Within r2SCAN, BaRh₂GaP (I4mm) is found to have a mean Bader charge (Ba) of 1.30 e, a mean Bader charge (Rh) of -0.44 e, a mean Bader charge (Ga) of 0.02 e and a mean Bader charge (P) of -0.45 e.

Sr₄Rh₂Ga₃ (C2/m) was studied in r2SCAN, where its mean Bader charge (Sr) equals 1.18 e, its mean Bader charge (Rh) equals -1.33 e and its mean Bader charge (Ga) equals -0.68 e.

CeAgCl₆ (C2/m) was studied in r2SCAN+rVV10, where its mean Bader charge (Ag) equals 0.83 e, its mean Bader charge (Ce) equals 2.19 e and its mean Bader charge (Cl) equals -0.50 e.

Within r2SCAN, Au₂ZnIn (Pmmn) is found to have a mean Bader charge (Au) of -0.65 e, a mean Bader charge (Zn) of 0.53 e and a mean Bader charge (In) of 0.77 e.

Within r2SCAN, Cu₃SeCl₂ (Cc) is found to have a mean Bader charge (Cu) of 0.61 e, a mean Bader charge (Se) of -0.59 e and a mean Bader charge (Cl) of -0.62 e.

Within r2SCAN+U, RaMnF6 (R-3m) is found to have a mean Bader charge (Ra) of 1.83 e, a mean Bader charge (Mn) of 2.27 e and a mean Bader charge (F) of -0.68 e.

BaNiCuSi (P-6m2) was studied in r2SCAN, where its mean Bader charge (Ba) equals 1.16 e, its mean Bader charge (Ni) equals -0.51 e, its mean Bader charge (Cu) equals -0.34 e and its mean Bader charge (Si) equals -0.32 e.

Within r2SCAN+rVV10, C₉H₉BrO₃ (P2₁) is found to have a mean Bader charge (C) of 0.28 e, a mean Bader charge (H) of 0.13 e, a mean Bader charge (O) of -1.22 e and a mean Bader charge (Br) of -0.08 e.

Within r2SCAN, Sr₉Ge₃N₂ (P-3m1) is found to have a mean Bader charge (Sr) of 1.26 e, a mean Bader charge (Ge) of -2.33 e and a mean Bader charge (N) of -1.99 e.

Within r2SCAN, La₂CoCuGa (P2₁/m) is found to have a mean Bader charge (La) of 1.20 e, a mean Bader charge (Co) of -0.86 e, a mean Bader charge (Cu) of -0.98 e and a mean Bader charge (Ga) of -0.55 e.

Within r2SCAN, Ti₃CoZn₂ (P4/mmm) is found to have a mean Bader charge (Ti) of 1.16 e, a mean Bader charge (Co) of -1.34 e and a mean Bader charge (Zn) of -1.08 e.

Within r2SCAN+rVV10, C19H13N5O2 (Cc) is found to have a mean Bader charge (C) of 0.33 e, a mean Bader charge (H) of 0.13 e, a mean Bader charge (O) of -1.23 e and a mean Bader charge (N) of -1.09 e.

Within r2SCAN+rVV10, HfTiBi4 (I422) is found to have a mean Bader charge (Hf) of 1.13 e, a mean Bader charge (Ti) of 1.02 e and a mean Bader charge (Bi) of -0.54 e.

Zr₅NbRu₆ (Immm) was studied in r2SCAN, where its mean Bader charge (Zr) equals 1.55 e, its mean Bader charge (Nb) equals 1.11 e and its mean Bader charge (Ru) equals -1.48 e.

Within r2SCAN, YMg₃Cu (Cmmm) is found to have a mean Bader charge (Y) of 1.32 e, a mean Bader charge (Mg) of 0.73 e and a mean Bader charge (Cu) of -3.34 e.

Within r2SCAN, MgTaMn₄ (F-43m) is found to have a mean Bader charge (Mg) of 1.57 e, a mean Bader charge (Ta) of 0.36 e and a mean Bader charge (Mn) of -0.48 e.